First-principles data

| formula | symmetry | system | theory | remark | result | lab value |
|---|---|---|---|---|---|---|
| LiAu2F6 | P321 | on the lattice of LiCu2F6 | DFT-PBEsol | - | electronic density of states near the Fermi level (within about 0.2 eV) 0.381 states/eV per atom | - |
| Lu4AsTe3 | Cmmm | - | WC | - | electronic density of states near the Fermi level (within about 0.2 eV) 0.403 states/eV per atom | - |
| Sr4Se3 | R-3m | - | optPBE-vdW | - | electronic density of states near the Fermi level (within about 0.2 eV) 0.211 states/eV per atom | - |
| HNiTe2 | Pmn21 | - | r2SCAN+rVV10 | - | electronic density of states near the Fermi level (within about 0.2 eV) 0.293 states/eV per atom | - |
| CaTl2Bi2 | P63/mmc | - | HISS | - | electronic density of states near the Fermi level (within about 0.2 eV) 0.130 states/eV per atom | - |
| Fe5RhPt2 | I4/mmm | -1% biaxial strain in the (001) plane | DFT-PBEsol | - | electronic density of states near the Fermi level (within about 0.2 eV) 1.128 states/eV per atom; spin polarization around the Fermi energy -15.75 %; highest spin magnetic moment among all atomic sites 2.686 Bohr magnetons; magnetocrystalline anisotropy energy (MAE, easy axis positive) 1.048 meV atom⁻¹; magnetocrystalline anisotropy constant K (K > 0 for an easy axis) 13.36 MJ/m³; orbital moment m_orb of the most strongly magnetic element 0.077 Bohr magnetons | - |
| CaCoSb2 | P4/nmm | pressurized to 2 GPa | DFT-r2SCAN | - | electronic density of states near the Fermi level (within about 0.2 eV) 0.520 states/eV per atom; spin polarization around the Fermi energy -1.12 %; highest spin magnetic moment among all atomic sites 0.933 Bohr magnetons | - |
| In2GaP2As | Immm | - | TASK | - | electronic density of states near the Fermi level (within about 0.2 eV) 0.471 states/eV per atom | - |
| body-centered cubic tungsten | - | - | TM | - | electronic density of states near the Fermi level (within about 0.2 eV) 0.422 states/eV per atom; average vF 8.007 10⁵ m/s | - |
| Hf2CoN2 | I4/mmm | - | DFT-r2SCAN | - | electronic density of states near the Fermi level (within about 0.2 eV) 0.173 states/eV per atom; spin polarization around the Fermi energy 79.18 % | - |
| Ti5V2 | I4/mmm | - | DFT-PBEsol | - | electronic density of states near the Fermi level (within about 0.2 eV) 1.694 states/eV per atom | - |
| InGaBi2 | P-4m2 | - | DFT-r2SCAN | - | electronic density of states near the Fermi level (within about 0.2 eV) 0.071 states/eV per atom; isotropic shear modulus μ (Hill approximation) 18.83 GPa; VRH Young's modulus 48.68 GPa; elastic constant C11 67.07 GPa; elastic constant C12 19.60 GPa; elastic constant C13 30.41 GPa | - |
| Y2AsBi | P4/mmm | - | MS-B86bl | - | electronic density of states near the Fermi level (within about 0.2 eV) 0.102 states/eV per atom | - |
| In3BN2P2 | P3m1 | pressurized to 6 GPa | DFT-HSE06 | - | electronic density of states near the Fermi level (within about 0.2 eV) 0.051 states/eV per atom | - |
| Hf3Ru4Zn | R-3m | +3% biaxial strain parallel to (0001), zero out-of-plane strain | AM05 | - | electronic density of states near the Fermi level (within about 0.2 eV) 0.554 states/eV per atom | - |
| ErZrCo2 | Amm2 | - | DFT-HSE06 | - | electronic density of states near the Fermi level (within about 0.2 eV) 0.561 states/eV per atom; spin polarization around the Fermi energy 8.39 %; highest spin magnetic moment among all atomic sites 2.840 Bohr magnetons | - |
| MnS (manganese sulfide) | P63/mmc | - | DFT (LDA) | - | electronic density of states near the Fermi level (within about 0.2 eV) 0.496 states/eV per atom; average vF 2.324 10⁵ m/s; highest spin magnetic moment among all atomic sites 2.595 Bohr magnetons | MnS (α, Fm-3m): ordered moment = 5 μB (for Mn, 4.2 K) |
| MgZnGe | P63/mmc | - | DFT-HSE06 | doubtful | electronic density of states near the Fermi level (within about 0.2 eV) 0.125 states/eV per atom | - |
| CrFe5Al2 | I4/mmm | - | DFT (LDA) | - | electronic density of states near the Fermi level (within about 0.2 eV) 0.973 states/eV per atom; spin polarization around the Fermi energy 31.37 %; isotropic shear modulus μ (Hill approximation) 117.7 GPa; VRH Young's modulus 302.7 GPa; elastic constant C11 411.6 GPa; elastic constant C12 76.30 GPa | - |
| kotulskite (palladium monotelluride) | - | +3.38% shear, axes [0001] and [1-100] | DFT-PBEsol | - | electronic density of states near the Fermi level (within about 0.2 eV) 0.490 states/eV per atom; average vF 6.008 10⁵ m/s; E(ε) − E(0) 1.545 meV atom⁻¹; tangential stress 0.706 GPa | - |
| K2AlF6 | P-3m1 | - | DFT-r2SCAN | - | electronic density of states near the Fermi level (within about 0.2 eV) 1.419 states/eV per atom | - |
| MoTi2Se3Te3 | P3m1 | - | DFT-HSE06 | - | electronic density of states near the Fermi level (within about 0.2 eV) 0.230 states/eV per atom | - |
| TiAsSe4 | P2/m | - | rVV10 | - | electronic density of states near the Fermi level (within about 0.2 eV) 0.456 states/eV per atom | - |
| U2RuC2 | I4/mmm | - | MGGAC | - | electronic density of states near the Fermi level (within about 0.2 eV) 0.654 states/eV per atom; spin polarization around the Fermi energy 56.86 %; highest spin magnetic moment among all atomic sites 1.316 Bohr magnetons | - |
| Pt3Cu4 | R3m | biaxially strained by -1% in the (0001) plane | DFT-PBEsol | - | electronic density of states near the Fermi level (within about 0.2 eV) 0.472 states/eV per atom; E(ε) − E(0) 3.488 meV atom⁻¹; direction-averaged in-plane stress σip (positive for tension) -4.365 GPa | - |
| Pd3Cu3Au2 | Cmmm | - | DFT-r2SCAN | - | electronic density of states near the Fermi level (within about 0.2 eV) 0.405 states/eV per atom | - |
| CoCu7 | Fm-3m | - | rVV10 | not the ground state | electronic density of states near the Fermi level (within about 0.2 eV) 0.567 states/eV per atom; spin polarization around the Fermi energy -44.07 %; highest spin magnetic moment among all atomic sites 1.256 Bohr magnetons | - |
| AgNi2Sn4 | R-3m | - | DFT-r2SCAN | doubtful | electronic density of states near the Fermi level (within about 0.2 eV) 0.324 states/eV per atom | - |
| K2ZrTaC6 | Fm-3m | - | DFT-HSE06 | doubtful | electronic density of states near the Fermi level (within about 0.2 eV) 0.479 states/eV per atom | - |
| Mo2GaC MAX phase | P63/mmc | -2.4% [0001] uniaxial strain, lateral dimensions fixed | DFT (LDA) | - | electronic density of states near the Fermi level (within about 0.2 eV) 0.554 states/eV per atom | - |
| TiCo2B4 | Immm | - | DFT-PBEsol | - | electronic density of states near the Fermi level (within about 0.2 eV) 0.453 states/eV per atom | - |
| CoNi5 | P4/mmm | biaxially strained by +1% in the (001) plane | HSE03 | - | electronic density of states near the Fermi level (within about 0.2 eV) 0.484 states/eV per atom; spin polarization around the Fermi energy -58.90 %; highest spin magnetic moment among all atomic sites 2.143 Bohr magnetons | - |